DFT results

We ran Stillinger-Weber (force field) on Cd5ZnSe4Te2 (P3m1, trigonal) and found that its cell volume per atom is 28.7 Å3/atom.

When CoPt8 (I4/mmm, tetragonal) (at 10 GPa) is calculated with MEAM (force field) (remark: without LO-TO splitting), the highest optical phonon frequency at Γ is 201 cm-1.

When Cu2GeTe3 (Imm2) (+2% biaxial strain in the (010) plane) is calculated with DFT-HSE06, the calculated energy band gap is 0.00 eV.

When Mg2Hf2Ti (I4/mmm, tetragonal) is calculated with MACE-MPA-0 (machine-learned potential), the cell volume per atom is 21.1 Å3/atom.